Computed values

Task: estimate the r2SCAN ΔSCF on r2SCAN+rVV10 geometries result for a surface Ti atom (bonded to 5 N, and to C of the adsorbate; 0.2 Å above the adsorbate-free surface's top heavy atom) beside the adsorbed product of the step AlMe2Cl → AlMeCl* + Me* on bare TiN(100) (coverage 0.86 per nm²) (remark: its lab check passed, but had no case like this; the program warned about the relaxation's electronic state; its calibration, in a metal, may not carry over; the product may have lower forms).
Answer: Ti 2p3/2 core-level binding energy relative to E_F (calibrated against one experimental peak) 455.17 eV